First-principles data

1. oxygen vacancy near the HfO2/GaN(0001) interface, 3.5 Å into the amorphous HfO2 from interface 2, the N face, (000-1), of GaN against HfO2, at a site bonded to 4 Hf: DFT (r2SCAN) (remark: one site in one model; includes a wider rearrangement of the stack; a nearby site is lower; a lower state of another sort isn't counted; not converged with the cell's size; a lower structure may be missing; the same calculation in HSE06 missed its lab check) effective correlation energy U (negative for negative-U behavior), charge state +1 -1.32 eV
2. Si(001)-2×1 with all other surface sites capped by H, band of the symmetric Ge-H stretch of GeH3 bonded to Ge (one mode per cell) at the reacting site after the step Ge2H6(g) → GeH3* + GeH3* (at the two atoms of one dimer (bare Si and bare Ge)), 2.4 nm² cell: DFT (PBEsol) (remark: the product may have lower forms) ν̃_harm 2059 cm-1